Calculated properties

The Cu-Al pair (Cu_{i}–Al_{Hf}) in monoclinic HfO2 (P2_1/c) (charge -1, spin 1/2, about C1 symmetry, nucleus: Hf with 7 O at 2.04 to 2.27 Å, 4.53 Å from the atom with the most spin) was studied in r2SCAN on HSE06 geometries (remark: hardly checked against measurements for such a metal; this charge is never the stable one; the orbital term is left out, and may be large; the isotropic part lacks core polarization), where its ¹⁷⁷Hf isotropic hyperfine parameter a_iso equals 34.6 MHz and its dipolar ¹⁷⁷Hf hyperfine coupling constant T (A∥ = a_iso + 2T) equals 0.88 MHz.

C on O's site next to La on Zr's site in HfZrO4 (Pc) (polar orthorhombic phase, Hf and Zr in alternate (001) planes, charge 0, spin 1/2, on the O site with 1 Hf and 2 Zr at a mean 2.11 Å, about C1 symmetry, nucleus: Hf with 6 O at 1.99 to 2.28 Å and 1 C at 2.16 Å, 2.16 Å from the atom with the most spin) was studied in r2SCAN on HSE06 geometries (remark: the isotropic part lacks core polarization), where its ¹⁷⁷Hf isotropic hyperfine parameter a_iso equals -16.9 MHz and its dipolar ¹⁷⁷Hf hyperfine coupling constant T (A∥ = a_iso + 2T) equals 0.54 MHz.